* La2Mg4IrAg [Amm2]: r2SCAN electrons per atom (filled shells, La 5d) 2.7, band centre from the Fermi level (filled shells, La 5d) -1.80 eV, electrons per atom (filled shells, La 4f) 0.2, band centre from the Fermi level (filled shells, La 4f) -1.32 eV, electrons per atom (filled shells, Ir 5d) 8.5, band centre from the Fermi level (filled shells, Ir 5d) -2.28 eV
* Sn₄Y₃ [Cmcm, orthorhombic]: r2SCAN electrons per atom (filled shells, Y 4d) 2.1, band centre from the Fermi level (filled shells, Y 4d) -1.94 eV, electrons per atom (filled shells, Sn 5s) 1.4, band centre from the Fermi level (filled shells, Sn 5s) -7.38 eV, electrons per atom (filled shells, Sn 5p) 2.9, band centre from the Fermi level (filled shells, Sn 5p) -2.46 eV
* EuNi6S8 [R-3]: r2SCAN electrons per atom (filled shells, Eu 5d) 1.4, electrons per atom (filled shells, Eu 4f) 6.8, band centre from the Fermi level (filled shells, Eu 4f) -0.37 eV, electrons per atom (filled shells, Ni 3d) 8.7, band centre from the Fermi level (filled shells, Ni 3d) -2.52 eV, electrons per atom (filled shells, S 3p) 4.6
* CrZn2Ga [P4/mmm]: r2SCAN electrons per atom (filled shells, Ga 4p) 3.1, band centre from the Fermi level (filled shells, Ga 4p) -3.84 eV
* Ti3NbN [C2/m]: r2SCAN electrons per atom (filled shells, Ti 3d) 2.7, band centre from the Fermi level (filled shells, Ti 3d) -1.65 eV, electrons per atom (filled shells, Nb 4d) 4.5, band centre from the Fermi level (filled shells, Nb 4d) -1.48 eV, electrons per atom (filled shells, N 2p) 4.2, band centre from the Fermi level (filled shells, N 2p) -5.18 eV
* C₄H₁₀DyN₃O₁₂ [P1̄, triclinic]: r2SCAN+rVV10 electrons per atom (filled shells, Dy 5d) 1.2, band centre from the valence band top (filled shells, Dy 5d) -4.40 eV, electrons per atom (filled shells, C 2p) 2.3, band centre from the valence band top (filled shells, C 2p) -5.51 eV, electrons per atom (filled shells, O 2p) 4.6, band centre from the valence band top (filled shells, O 2p) -3.38 eV
* MoInZnO₄ [Imma, orthorhombic]: r2SCAN+U electrons per atom (filled shells, Mo 4d) 4.1, band centre from the valence band top (filled shells, Mo 4d) -2.49 eV, electrons per atom (filled shells, O 2p) 5.1, band centre from the valence band top (filled shells, O 2p) -3.55 eV
* In₃PtRh₂La₃ [P6̄2m, hexagonal]: r2SCAN electrons per atom (filled shells, La 5d) 2.1, band centre from the Fermi level (filled shells, La 5d) -2.29 eV, electrons per atom (filled shells, La 4f) 0.2, band centre from the Fermi level (filled shells, La 4f) -1.60 eV, electrons per atom (filled shells, Rh 4d) 8.4, band centre from the Fermi level (filled shells, Rh 4d) -2.09 eV
* CsInH₂P₂O₈ [P1̄, triclinic]: r2SCAN electrons per atom (filled shells, H 1s) 0.4, band centre from the valence band top (filled shells, H 1s) -7.50 eV, electrons per atom (filled shells, P 3p) 1.1, band centre from the valence band top (filled shells, P 3p) -4.96 eV, electrons per atom (filled shells, O 2p) 5.0, band centre from the valence band top (filled shells, O 2p) -2.69 eV
* MoF₄ [P1, triclinic]: r2SCAN+U+rVV10 electrons per atom (filled shells, Mo 4d) 3.4, band centre from the valence band top (filled shells, Mo 4d) -4.02 eV, electrons per atom (filled shells, F 2p) 5.5, band centre from the valence band top (filled shells, F 2p) -4.44 eV
* Ta₄BTe₅ [C2/m, monoclinic]: r2SCAN electrons per atom (filled shells, Te 5p) 4.3, band centre from the Fermi level (filled shells, Te 5p) -3.29 eV
* BiScB₂O₆ [R3̄, rhombohedral]: r2SCAN electrons per atom (filled shells, B 2p) 1.0, band centre from the valence band top (filled shells, B 2p) -4.85 eV, electrons per atom (filled shells, O 2p) 5.0, band centre from the valence band top (filled shells, O 2p) -3.23 eV
* Fe₂U₃Si₇ [Cmmm, orthorhombic]: r2SCAN electrons per atom (filled shells, Si 3p) 2.5, band centre from the Fermi level (filled shells, Si 3p) -3.54 eV
* Hf2Ni2Ga [P4/mbm]: r2SCAN electrons per atom (filled shells, Ga 4p) 2.5, band centre from the Fermi level (filled shells, Ga 4p) -2.98 eV
* La₆SeS₅ [C2/m, monoclinic]: r2SCAN+rVV10 electrons per atom (filled shells, La 5d) 2.1, electrons per atom (filled shells, La 4f) 0.2, band centre from the Fermi level (filled shells, La 4f) -2.43 eV, electrons per atom (filled shells, Se 4p) 4.4, band centre from the Fermi level (filled shells, Se 4p) -4.37 eV, electrons per atom (filled shells, S 3p) 4.5
* MnPdTeO6 [P-31c]: r2SCAN+U electrons per atom (filled shells, Mn 3d) 5.1, band centre from the valence band top (filled shells, Mn 3d) -2.21 eV, electrons per atom (filled shells, Pd 4d) 7.9, band centre from the valence band top (filled shells, Pd 4d) -4.13 eV, electrons per atom (filled shells, Te 5s) 0.7, band centre from the valence band top (filled shells, Te 5s) -10.18 eV
* Lu₂EuPo₄ [P2/m, monoclinic]: r2SCAN+rVV10 electrons per atom (filled shells, Eu 5d) 1.4, band centre from the Fermi level (filled shells, Eu 5d) -4.12 eV, electrons per atom (filled shells, Eu 4f) 7.0, band centre from the Fermi level (filled shells, Eu 4f) -0.22 eV, electrons per atom (filled shells, Lu 5d) 1.9, band centre from the Fermi level (filled shells, Lu 5d) -3.41 eV
* Ga₂Co₂YLa [P3̄m1, trigonal]: r2SCAN electrons per atom (filled shells, Co 3d) 7.8, band centre from the Fermi level (filled shells, Co 3d) -1.94 eV, electrons per atom (filled shells, Ga 4s) 1.2, band centre from the Fermi level (filled shells, Ga 4s) -6.47 eV, electrons per atom (filled shells, Ga 4p) 2.4, band centre from the Fermi level (filled shells, Ga 4p) -2.05 eV
* CsAcPdO3 [C2/m]: r2SCAN electrons per atom (filled shells, Ac 5f) 0.5, band centre from the valence band top (filled shells, Ac 5f) -2.56 eV, electrons per atom (filled shells, O 2p) 4.8, band centre from the valence band top (filled shells, O 2p) -2.69 eV
* ScAgLa₂Se₅ [Cmc2₁, orthorhombic]: r2SCAN+rVV10 electrons per atom (filled shells, Ag 4d) 9.7, band centre from the valence band top (filled shells, Ag 4d) -4.22 eV, electrons per atom (filled shells, La 5d) 1.8, electrons per atom (filled shells, La 4f) 0.2, band centre from the valence band top (filled shells, La 4f) -2.19 eV, electrons per atom (filled shells, Sc 3d) 1.6
* Ga₂Ag₂Mg [C2/m, monoclinic]: r2SCAN electrons per atom (filled shells, Ag 4d) 9.8, band centre from the Fermi level (filled shells, Ag 4d) -5.37 eV, electrons per atom (filled shells, Ga 4s) 1.4, band centre from the Fermi level (filled shells, Ga 4s) -6.02 eV, electrons per atom (filled shells, Ga 4p) 2.5, band centre from the Fermi level (filled shells, Ga 4p) -3.36 eV
* Al₂InMg₈ [Imm2, orthorhombic]: r2SCAN electrons per atom (filled shells, In 5s) 1.7, band centre from the Fermi level (filled shells, In 5s) -5.98 eV, electrons per atom (filled shells, In 5p) 3.9, band centre from the Fermi level (filled shells, In 5p) -2.47 eV, electrons per atom (filled shells, Al 3p) 3.7, band centre from the Fermi level (filled shells, Al 3p) -2.45 eV
* BaRh5As3 [Cmcm]: r2SCAN electrons per atom (filled shells, As 4p) 3.5, band centre from the Fermi level (filled shells, As 4p) -4.47 eV
* Pd₁₃Ge₂ [P1̄, triclinic]: r2SCAN electrons per atom (filled shells, Pd 4d) 9.3, band centre from the Fermi level (filled shells, Pd 4d) -2.55 eV, electrons per atom (filled shells, Ge 4s) 1.4, band centre from the Fermi level (filled shells, Ge 4s) -9.56 eV, electrons per atom (filled shells, Ge 4p) 2.5, band centre from the Fermi level (filled shells, Ge 4p) -4.51 eV
* SmCuSi [P63/mmc]: r2SCAN electrons per atom (filled shells, Sm 5d) 2.1, band centre from the Fermi level (filled shells, Sm 5d) -2.57 eV, electrons per atom (filled shells, Cu 3d) 9.7, band centre from the Fermi level (filled shells, Cu 3d) -3.49 eV, electrons per atom (filled shells, Si 3p) 3.4, band centre from the Fermi level (filled shells, Si 3p) -2.41 eV
* ilesite (MnSO₄·4H₂O): r2SCAN+U+rVV10 electrons per atom (filled shells, Mn 3d) 5.2, band centre from the valence band top (filled shells, Mn 3d) -1.79 eV, electrons per atom (filled shells, H 1s) 0.4, band centre from the valence band top (filled shells, H 1s) -8.09 eV, electrons per atom (filled shells, S 3p) 1.2, band centre from the valence band top (filled shells, S 3p) -7.27 eV
* CrTiO4 [P21/c]: r2SCAN+U electrons per atom (filled shells, Cr 3d) 3.9, band centre from the Fermi level (filled shells, Cr 3d) -3.23 eV, electrons per atom (filled shells, Ti 3d) 1.8, band centre from the Fermi level (filled shells, Ti 3d) -4.05 eV, electrons per atom (filled shells, O 2p) 4.9, band centre from the Fermi level (filled shells, O 2p) -3.32 eV
* Mg5Sn6 [Immm]: r2SCAN electrons per atom (filled shells, Sn 5s) 1.8, band centre from the Fermi level (filled shells, Sn 5s) -7.11 eV, electrons per atom (filled shells, Sn 5p) 3.1, band centre from the Fermi level (filled shells, Sn 5p) -2.95 eV
* AlPtY₂ [P2₁/m, monoclinic]: r2SCAN electrons per atom (filled shells, Y 4d) 2.0, band centre from the Fermi level (filled shells, Y 4d) -2.04 eV, electrons per atom (filled shells, Pt 5d) 8.9, band centre from the Fermi level (filled shells, Pt 5d) -3.57 eV, electrons per atom (filled shells, Al 3p) 2.4, band centre from the Fermi level (filled shells, Al 3p) -1.94 eV
* Bi₃SnY₄ [Pm3̄m, cubic]: r2SCAN+rVV10 electrons per atom (filled shells, Y 4d) 2.0, electrons per atom (filled shells, Sn 5s) 1.4, band centre from the Fermi level (filled shells, Sn 5s) -6.77 eV, electrons per atom (filled shells, Sn 5p) 3.1, band centre from the Fermi level (filled shells, Sn 5p) -1.17 eV, electrons per atom (filled shells, Bi 6s) 1.6
* Cu₉P₈O₃₂ [P1̄, triclinic]: r2SCAN electrons per atom (filled shells, Cu 3d) 9.1, band centre from the Fermi level (filled shells, Cu 3d) -2.78 eV, electrons per atom (filled shells, P 3p) 1.0, band centre from the Fermi level (filled shells, P 3p) -5.78 eV, electrons per atom (filled shells, O 2p) 5.0, band centre from the Fermi level (filled shells, O 2p) -3.73 eV
* La2Au4Al3Sn [P-4m2]: r2SCAN electrons per atom (filled shells, La 5d) 2.2, band centre from the Fermi level (filled shells, La 5d) -2.34 eV, electrons per atom (filled shells, La 4f) 0.2, band centre from the Fermi level (filled shells, La 4f) -1.94 eV, electrons per atom (filled shells, Au 5d) 9.6, band centre from the Fermi level (filled shells, Au 5d) -5.34 eV